Calculated properties

crystal; space group; system; method; remark; result
hydroxylated (101) face of α-cristobalite SiO2 with 4.9 OH nm⁻² present as single silanols; -; "band of the Si-O stretch of OH bonded to Si (mixed with the motion of the slab's own bonds; 3 modes per cell) at the reacting site after the step Mo(CO)6 → Mo(CO)5* + CO, lateral cell size 1.6 nm²"; r2SCAN+rVV10; "such values missed their lab check in r2SCAN+rVV10; the product may have lower forms"; "harmonic wavenumber of the band's lowest mode 926 cm-1; harmonic wavenumber of the band's highest mode 967 cm-1"
H-terminated Ge(111) (one H per surface Ge atom); -; "band of the Ge-Si stretch of Si bonded to three C and Ge (mixed with the skeletal bend at Si bonded to three C and Ge; one mode per cell) at the reacting site after the step Ge-H* + SiMe3(NMe2) → Ge-SiMe3* + HNMe2, lateral cell size 1.2 nm²"; PBEsol; "not checked against measurements; the product may have lower forms"; infrared intensity (per cell, field normal to the surface) 2.9 km/mol
free-standing (100) slab of polar orthorhombic (Pca21) HfO2 with 6 cation layers; -; top and bottom surfaces each with 2 adsorbed NH3 per 25 Å² cell, polar direction c; r2SCAN+rVV10; "the same calculation in HSE06 missed its lab check; it may have no barrier to the lower form; sensitive to the arrangement of H; only metastable; the k-mesh can miss a band edge"; ionisation energy (from the bulk band edge, mean of both faces) 4.27 eV
thermal ALD of Ir on Ir(111) using IrH(CO)4 and N2H4; -; doses: 10 Pa for 2 s then 100 Pa for 10 s, with 5 s purges; a mean-field microkinetic model on optB88-vdW//rev-vdW-DF2 (worse than guessing on published processes); "this model missed its lab check; the model has no sink for the precursor's carbon, so any that stays limits growth; unlimited, CVD-like growth from an endless supply of gas"; net Ir growth per cycle (100 °C) 6.7 atoms/nm²
amorphous InGaZnO_x (In/Ga/Zn molar ratio 5/1/6); -; "O atom (bonded to 1 Ga and 2 Zn; 3.67 Å from the defect) at interstitial H (charge +1; as a hydroxyl; nearest metals Zn at 2.4 Å, Ga at 2.5 Å, In at 2.7 Å, In at 2.7 Å and In at 3.0 Å)"; LAK on r2SCAN geometries; "such values missed their lab check; a learned potential made the glass; includes a lasting rearrangement of the glass"; quadrupole coupling C_Q of ¹⁷O 3.29 MHz
alpha-Al2O3; -; platinum interstitial, overall spin moment 1 μB when the defect charge is -1, 0 μB when it is -2, metastable arrangement when it is -2; DD-r2SCAN; "one charge is never the lowest (negative U); such barriers missed their lab check, and real ones can be far lower"; "classical capture barrier from the configuration-coordinate curves (electron capture at charge -1) 0.56 eV; Marcus capture barrier (electron capture at charge -1) 0.29 eV"
c-Si; -; substitutional indium paired with substitutional tellurium, charge-state-specific ground-state geometry; HSE06; -; "relaxation volume (charge +1, Fermi level at the valence band top) 24.0 Å³; relaxation volume (charge +1, Fermi level at the conduction band bottom) 21.1 Å³; slope of the formation energy with tensile biaxial strain in the (001) plane (charge +1, Fermi level at the valence band top) -184 meV/%; slope of the formation energy with tensile strain under uniaxial stress along [110] (charge +1, Fermi level at the valence band top, minimum over orientations) -93 meV/%; slope of the formation energy with tensile strain under uniaxial stress along [110] (charge +1, Fermi level at the valence band top, maximum over orientations) -79 meV/%"
β-Si3N4(0001) functionalized with NH2 at 6.0/nm² and NH at 6.0/nm²; -; "band of the bend of NH bonded to Mo and N (mixed with the motion of the slab's own bonds; the lower in wavenumber of 2 such; 2 modes per cell) at the reacting site after the step N-MoF5* + N2H4 → N-MoF4(NHNH2)* + HF (earlier: MoF6 binds at N-H and loses F as HF; one surface proton had also moved), lateral cell size 1.5 nm²"; rev-vdW-DF2; "such values missed their lab check in r2SCAN+rVV10; the product may have lower forms; less sure, as it couples to atoms that were held"; harmonic wavenumber (intensity-weighted mean) 666 cm-1
amorphous In-Zn oxide (In:Zn = 1:1); -; "In atom (bonded to 5 O; 3.28 Å from the defect) at interstitial H (charge +1; as a hydroxyl; nearest metals Zn at 2.3 Å, Zn at 2.3 Å, Zn at 2.6 Å, Zn at 2.9 Å and In at 3.0 Å)"; HSE06 on r2SCAN geometries; "such values missed their lab check, which had only other elements; a learned potential made the glass"; quadrupole coupling C_Q of ¹¹⁵In -162 MHz
amorphous In2O3; -; "O atom (bonded to 5 In; 2.48 Å from the defect) at an O vacancy holding two H (charge +2; as one H on metal and a hydroxyl; the missing O was bonded to 3 In; nearest metals In at 2.2 Å, In at 2.3 Å, In at 2.4 Å, In at 3.2 Å and In at 3.2 Å)"; HSE06 on r2SCAN geometries; "such values missed their lab check; a learned potential made the glass"; quadrupole coupling C_Q of ¹⁷O -2.86 MHz
MgZnO2, Pmc2₁ phase, with 6.25% of Mg replaced by Al (1.3 × 10^21 cm^-3); -; ordered alloy supercell, periodic charge-neutral doping, pristine r2SCAN lattice constants, SOC not included; HSE06 on r2SCAN geometries; not checked against measurements; "Fermi level above the conduction band edge (undoped host with as many electrons in rigid bands) 1.103 eV; density of states at the Fermi level (undoped host with as many electrons in rigid bands) 2.2e+21 per eV per cm³"
WS2; -; S primary knock-on atom (PKA), 2H polytype, bonded to 3 W, 150-atom supercell at 0 K, r2SCAN+rVV10 lattice, recoil along [0.8 -1 0.2 -0.14], 60° off a bond direction, passing 1.4 Å from the S atom 2.8 Å ahead; r2SCAN molecular dynamics; not checked against measurements; energy stored in the relaxed damage (after a recoil of 14.3 eV) 6.51 eV
CH3CH2OH* → CH3CHOH* + H* step on ruthenium(0001) carrying 3.1 preadsorbed N,N'-dimethylacetamidinate (Me-amd) ligands per nm²; -; 1.59 nm² cell, Me-amd: N,N'-dimethylacetamidinate; harmonic transition-state theory on RPBE//rev-vdW-DF2; the reactant is unbound in this method, so this means little; "log10 of the forward rate constant in s⁻¹ (200 °C) -4.1; log10 of the forward rate constant in s⁻¹ (300 °C) -1.3; log10 of the forward rate constant in s⁻¹ (400 °C) 0.7"
beta-Ga2O3; C2/m, #12; carbon at the oxygen position paired with an oxygen monovacancy, at O sites with 4 Ga neighbors (average 2.01 Å) and 3 Ga neighbors (average 1.87 Å), spin moment 0 μB in the +2 charge state and 1 μB in the +1 charge state, with the +1 charge state in a metastable structure; HISS; "one charge is never the lowest (negative U); this method missed its lab check"; "transition level above valence band (+2/+1) 4.23 eV; transition level below conduction band (+2/+1) 1.16 eV"
splitting of chemisorbed C2H2 into adsorbed CHC and a hydrogen adatom on Al-terminated Ni2Al3(10-11); -; -; optB88-vdW//rev-vdW-DF2; the same calculation in rev-vdW-DF2 missed its lab check; "activation barrier from the adsorbed reactant 1.60 eV; energy of the transition state relative to the gas-phase reactant -1.35 eV"
tungsten vacancy on the (103)-oriented surface of C11b-structured WSi2 with both Si and W in the terminating layer; -; ideal truncation of the bulk crystal; PBEsol + transition-state theory with r2SCAN vibrations; "the same calculation in r2SCAN missed its lab check on pure metals' adatoms; a lower path may exist; may not be converged with the cell's size; uses lower magnetic states in which it wasn't relaxed; this ideal face wouldn't be stable in equilibrium"; log10 of the defect's own diffusion coefficient in cm²/s at 300 °C (along [010]) -28.3
Mo(110), with half a layer of O in threefold hollows (2×1); -; "band of the up-and-down vibration of H bonded to three Mo (mixed with the in-plane vibration of H bonded to three Mo; 2 modes per cell) at the reacting site after the step H2 → H* + H* (H2 dissociates at a bond to H), 1.1 nm² cell"; rev-vdW-DF2; "such values missed their lab check in r2SCAN+rVV10; the product may have lower forms"; harmonic wavenumber (intensity-weighted mean) 1309 cm-1
monoclinic ZrO2; P2_1/c, #14; carbon at the oxygen position paired with nitrogen at the oxygen position, charge 0, spin 1/2, on the O site with 4 Zr at a mean 2.21 Å and the O site with 3 Zr at a mean 2.09 Å, about C1 symmetry, nucleus: Zr with 5 O at 2.05 to 2.20 Å, 1 N at 2.11 Å and 1 C at 2.17 Å, 2.11 Å from the atom with the most spin; r2SCAN on HSE06 geometries; this charge is never the stable one; net spin on the atom (in its Voronoi cell) -0.001 electrons
the gas-phase dissociative electron attachment e⁻ + W(CO)5(py) → W(CO)4(py)⁻ + CO; -; py: pyridine; r2SCAN-D4//ωB97X-D3(BJ); not checked against measurements; thermochemical threshold energy at 0 K 0.14 eV
Ru54Mo36N10 with an amorphous structure; -; quenched from the melt; PBEsol; a learned potential made the glass; "shortest distance from N to the nearest N 2.54 Å; shortest distance from N to the nearest Mo 1.96 Å; shortest distance from N to the nearest Ru 1.96 Å; shortest distance from Mo to the nearest Mo 2.52 Å; shortest distance from Mo to the nearest Ru 2.36 Å; shortest distance from Ru to the nearest Ru 2.43 Å"
clean GaN(10-10); -; ordered monolayer of the carboxylic acid C12H24O3 (R-COOH → RCOO* + H*, R = 11-hydroxyundecyl, H* on a surface anion), coverage 2.43 molecules nm⁻², 2 per surface cell; rev-vdW-DF2; not checked against measurements; "reaction energy per molecule (from the uncoated surface and the gas, negative if favourable) -4.22 eV; reaction energy per area (from the uncoated surface and the gas, negative if favourable) -10.3 eV/nm²"
4H-SiC; -; lanthanum at the silicon position, neutral defect with 1 unpaired electron, at the Si k site of the 4H polytype, orientationally averaged; r2SCAN + T-matrix and Boltzmann transport; "this method missed its lab check; leaves out scattering by the defect's spin or reorientation"; "threshold defect concentration (lowering the lattice thermal conductivity at 300 K by 10%) 1.1e+18 cm⁻³; threshold defect concentration (lowering the lattice thermal conductivity at 300 K by 50%) 2.7e+19 cm⁻³"